Calculations on InAg (space group P4/mmm) with revPBE (remark: doubtful: it includes the strain energy of another functional's geometry) yield an enthalpy of mixing ΔH_mix with respect to pure I4/mmm indium and I4/mmm silver of 19.04 meV atom⁻¹.